{"compound": "C4MoTi3", "space_group": "R-3m, no. 166", "system": "neutral V_Mo, 32-atom supercell, elemental reference states", "method": "hybrid DFT (HSE06)", "remark": "doubtful: it includes the strain energy of another functional's geometry", "E_form [eV]": 5.36}